First-principles data

According to PET-OMat-S (machine-learned potential), Hf$_{4}$Mn (Ibam, orthorhombic) has a K$_{0}$ of 86 GPa. According to MACE-MPA-0 (machine-learned potential), AsRh$_{2}$Si (Pmc2$_{1}$, orthorhombic) has a K$_{0}$ of 177 GPa. According to r2SCAN, B$_{2}$La$_{2}$N$_{2}$NiRh (P-4m2, tetragonal) has a K$_{0}$ of 168 GPa. According to PBEsol, MnSn2 (P4/mmm) (remark: not the ground state) has a K$_{0}$ of 61 GPa. At the SevenNet-l3i5 (machine-learned potential) level, MgSc3Se (Cmcm) (remark: doubtful: it relaxed to a cell whose proportions differ from the given one's by over 8%) shows a K$_{0}$ of 73 GPa. According to PET-OMAD-S (machine-learned potential), AlAu$_{2}$Ca (P6$_{3}$/mmc, hexagonal) has a K$_{0}$ of 71 GPa. According to PET-MAD-S 1.6 (machine-learned potential), Au$_{3}$SbY$_{4}$ (I4/mmm, tetragonal) (at the lattice parameters of Ca$_{4}$Au$_{3}$Sb) has a K$_{0}$ of 72 GPa. According to PBEsol, In$_{3}$La$_{3}$Te$_{8}$Zr (R-3m, rhombohedral) (at the lattice parameters of Y$_{3}$In$_{3}$ZrTe$_{8}$) has a K$_{0}$ of 34 GPa. At the EAM (force field) level, Ag7Cu (Cmmm) shows a K$_{0}$ of 111 GPa. At the PET-OMat-S+D3(BJ) (machine-learned potential) level, As$_{2}$CsGe$_{2}$K (P3m1, trigonal) shows a K$_{0}$ of 30 GPa. According to HSE06, Fe3Co4Si (I4/mmm) has a K$_{0}$ of 198 GPa. According to PET-OMat-S (machine-learned potential), BrI$_{2}$K$_{3}$ (Imm2, orthorhombic) has a K$_{0}$ of 8 GPa. At the SevenNet-l3i5 (machine-learned potential) level, NaAlCr2O8 (C2/m) shows a K$_{0}$ of 37 GPa. According to MACE-MPA-0 (machine-learned potential), Cr$_{8}$Hf$_{2}$TaV (P-4m2, tetragonal) has a K$_{0}$ of 178 GPa. According to PET-OMat-S (machine-learned potential), CaNi2Pd2In6 (Amm2) has a K$_{0}$ of 78 GPa. At the PBEsol level, CsGaHg$_{2}$Te$_{4}$ (I222, orthorhombic) (at the lattice parameters of CsHg$_{2}$InTe$_{4}$) shows a K$_{0}$ of 11 GPa. At the r2SCAN level, InLaSeTe (R3m, rhombohedral) shows a K$_{0}$ of 28 GPa. At the MACE-MPA-0 (machine-learned potential) level, AgCo$_{3}$Nb$_{2}$ (R-3m, rhombohedral) shows a K$_{0}$ of 182 GPa. According to PBEsol, Mg2LaTaO6 (R3) has a K$_{0}$ of 126 GPa. At the PET-OMat-S (machine-learned potential) level, FeO$_{6}$Sc$_{3}$ (Cmc2$_{1}$, orthorhombic) (remark: not the ground state) shows a K$_{0}$ of 150 GPa. At the PBEsol level, Si$_{4}$W$_{3}$ (I4/mmm, tetragonal) shows a K$_{0}$ of 246 GPa. At the PBEsol level, As$_{2}$Ga$_{3}$P (I-4m2, tetragonal) (at the lattice parameters of In$_{3}$PAs$_{2}$) shows a K$_{0}$ of 20 GPa. According to PBEsol, Cd$_{4}$S$_{5}$Zn (I-4m2, tetragonal) has a K$_{0}$ of 65 GPa. At the PBEsol level, Au$_{6}$BBi$_{2}$ (Fm-3m, cubic) (at the lattice parameters of Pd$_{6}$BBi$_{2}$) shows a K$_{0}$ of 268 GPa.